First-principles data

According to LAK ΔSCF on r2SCAN geometries, a Ga atom (with a share of the trapped electrons; neighbours O at 1.85, 1.86 and 1.93 Å; nearest metal In at 2.73 Å; 1.71 Å from the defect) at an O vacancy (charge 0; the missing O was bonded to 2 In and 1 Ga; nearest metals In at 1.4 Å, Ga at 1.7 Å, In at 2.2 Å, Ga at 3.7 Å and Ga at 3.7 Å) in amorphous InGaZnO4 (remark: not checked against measurements; a learned potential made the glass) has a XPS chemical shift ΔE_b of the Ga 2p level relative to its mean in the defect-free film of -0.05 eV.